At the HSE06 level, O₇Pb₄Rb₂ [#2] shows a ΔEf of -1.06 eV/atom. At the r2SCAN level, AsMnNi [#62] shows a ΔEf of -0.40 eV/atom. According to r²SCAN+rVV10, AgInGeS4 [I-4] has a ΔEf of -0.50 eV/atom. According to r²SCAN+rVV10, In₃LiSr₄ [#166] has a ΔEf of -0.43 eV/atom. According to r²SCAN+rVV10, Cd₄SeTe₃ [#121] has a ΔEf of -0.56 eV/atom. At the r2SCAN level, half-Heusler CuMgSb [#216] shows a ΔEf of -0.34 eV/atom. At the r²SCAN+rVV10 level, VMo2O6 [P42/mnm] shows a ΔEf of -2.31 eV/atom. At the r2SCAN level, α-cesium chloride [#221] shows a ΔEf of -2.24 eV/atom. As measured, CsCl (Pm-3m) has a formation enthalpy of -442.8 kJ/mol (298 K).